Simulation summary

1. KInH2 in Cmcm: HSE06 hybrid DFT (remark: doubtful: two programs disagree under PBEsol) V/N 22.1 Å^3/atom
2. Pt4Ti in I4/m, no. 87: GGA-PBEsol Θ_D (elastic) 308.7 K
3. NiHg in Pm-3m, no. 221, -2.25% biaxial (001) strain at constant perpendicular cell length: HISS (remark: without LO-TO splitting) highest Γ-point phonon frequency 210 cm-1
4. Ag2BeI2Br2 in Fmm2, no. 42: GFN1-xTB (tight binding) theoretical electronic band gap 3.37 eV
5. NiRh2YB in P4/mmm, no. 123, uniaxial [100] strain of +2%, laterally clamped: PET-MAD-S 1.6 (machine-learned potential) strain energy per atom 5.035 meV atom⁻¹, σ (uniaxial, tension positive) 5.626 GPa
6. Zr2SiSb3 in P-4m2, no. 115: r²SCAN-L ΔH_f -0.57 eV/atom
7. ZnPbS2 in Pmn2_1, no. 31: GGA-PBEsol ΔH_f -0.60 eV/atom
8. V3C4 in Immm, no. 71, keeping the V3B4 lattice: GGA-PBEsol near-Fermi-level density of states (DOS, window half-width ≈ 0.2 eV) 0.508 states/eV per atom
9. ordered W0.5Mo1.5Ta in Cmm2, no. 35: r2SCAN meta-GGA calculated density 14.06 g/cm3, mean NN distance 2.724 Å, unit-cell parameter a 3.186 Å, cell length b 4.578 Å, c 13.50 Å, mean bond length between the W site and its 14 nearest neighbours 2.950 Å
10. magnesium scandium selenide (MgSc2Se4) in R-3m, no. 166: r²SCAN+rVV10 (remark: doubtful: it includes the strain energy of another functional's geometry) ΔH_f -1.57 eV/atom
11. CdBaB2O5 in C2, no. 5: SCAN+rVV10 CBM effective mass 0.54 m_e
12. CoAgCuBr4 in I-4, no. 82, +3% [110] uniaxial strain: HSE06 hybrid DFT c 10.83 Å, calculated density 4.379 g/cm3, mean NN distance 2.481 Å, smallest first-neighbour distance of silver 2.732 Å, longest Ag bond length in the first coordination shell 2.736 Å
13. Zn2Pt2ZrSr in P-3m1, no. 164: PET-OMAD-S (machine-learned potential) lowest optical-branch frequency at the BZ center (negative for an imaginary mode) 69.44 cm-1
14. TiBaN2 in P4/nmm, no. 129: GGA-PBEsol compression modulus 114 GPa
15. Ca4As2BrI in R-3m, no. 166, under +4.5% shear between [11-20] and [1-100]: GGA-PBEsol ε_s 13.6
16. cadmium diarsenide (CdAs2) in I4_122, no. 98, (110)-plane biaxial strain: -4.5%: PET-OMat-S (machine-learned potential) lowest optical-branch frequency at the BZ center (negative for an imaginary mode) 41.43 cm-1